{"compound": "CaInAl", "space_group": "Pnma, No. 62", "method": "DFT-r2SCAN", "ΔEf [eV/atom]": -0.43}
{"compound": "CsZn2MnI8", "space_group": "R-3, No. 148", "method": "r2SCAN+U+rVV10", "Zn 3d PDOS at EF (states/eV/Zn atom)": 0.044, "Mn 3d PDOS at EF (states/eV/Mn atom)": 0.26, "I 5p PDOS at EF (states/eV/I atom)": 1.17}
{"compound": "Ni2Pt9Au", "space_group": "P4/mmm, No. 123", "method": "DFT-r2SCAN", "Ni 3d orbital occupancy per atom": 8.7, "centre of gravity of the occupied Ni 3d states with respect to the Fermi energy [eV]": -2.03, "Pt 5d orbital occupancy per atom": 9.0, "centre of gravity of the occupied Pt 5d states with respect to the Fermi energy [eV]": -3.42, "Au 5d orbital occupancy per atom": 9.6, "centre of gravity of the occupied Au 5d states with respect to the Fermi energy [eV]": -4.50}
{"compound": "Hf2ZrSn", "space_group": "Cmcm, No. 63", "method": "DFT-r2SCAN", "bulk modulus [GPa]": 107}